Simulation summary

1. the reaction CH3CH2OH* → CH3CH2O* + H* on Ir(111) precovered with 1.9 (MeCp) per nm², 1.61 nm² cell: RPBE//rev-vdW-DF2 (remark: the reactant is unbound in this method, so this means little) activation barrier from the adsorbed reactant 0.69 eV
2. the reaction CH3CH2I* → CH3CHI* + H* on Rh(111) precovered with 2.5 Me-amd per nm², 1.57 nm² cell, Me-amd: N,N'-dimethylacetamidinate: optB88-vdW//rev-vdW-DF2 (remark: the same calculation in rev-vdW-DF2 missed its lab check on clean surfaces' barriers; the barrier may be too high, as the path starts above the reactants' lowest state) activation barrier from the adsorbed reactant 1.24 eV, reverse activation barrier from the separately adsorbed products 0.58 eV
3. the reaction CH3CH2I* → CH2CH2I* + H* on Ru(0001) precovered with 1.9 chd per nm², 1.59 nm² cell, chd: 1,3-cyclohexadiene: optB88-vdW//rev-vdW-DF2 (remark: the same calculation in rev-vdW-DF2 missed its lab check on clean surfaces' barriers; only an estimate, as no saddle converged; a reactant or product has no intact minimum; further bonds break past the saddle) activation barrier from the adsorbed reactant 1.15 eV